{"formula": "amorphous indium gallium oxide with an atomic In:Ga ratio of 3:1", "case": "O atom (bonded to 3 In; 3.16 Å from the defect) at an O vacancy (charge +2; the missing O was bonded to 4 In; nearest metals In at 2.3 Å, In at 2.3 Å, In at 2.5 Å, In at 3.0 Å and In at 3.2 Å)", "xc": "LAK on r2SCAN geometries", "remark": "such values missed their lab check; a learned potential made the glass; includes a lasting rearrangement of the glass", "C_Q(¹⁷O) [MHz]": 5.26}
{"formula": "wurtzite GaN with Zn on 4.17% of the cation sites and Ti on 4.17% of the cation sites", "case": "stress-free, one quasi-random Ga44Zn2Ti2N48 cell, single domain", "xc": "DFT-HSE06", "remark": "the same calculation in r2SCAN+rVV10 missed its lab check", "piezoelectric strain constant d33 [pm/V]": 2.8, "piezoelectric strain constant d31 [pm/V]": -1.4, "piezoelectric strain constant d15 [pm/V]": -2.8, "piezoelectric strain coefficient d33,f of a laterally clamped film, along c [pm/V]": 2.06}
{"formula": "As-doped wurtzite AlN (4.17% anion substitution)", "case": "stress-free, Al48N46As2 cell", "xc": "DFT-PBEsol", "remark": "not checked against measurements", "a [angstrom]": 3.149, "c-axis length [angstrom]": 5.038}
{"formula": "a-Al₂O₃/a-InGaZn₄O₇ interface with a nearby oxygen vacancy", "case": "5.1 Å into the amorphous Al2O3 from interface 2, at a site bonded to 3 Al", "xc": "DFT-r2SCAN", "remark": "one site in one model; one charge is only metastable; the same calculation in HSE06 missed its lab check", "+1/0 CTL referenced to the VBM of amorphous InGaZn₄O₇ [eV]": 2.65}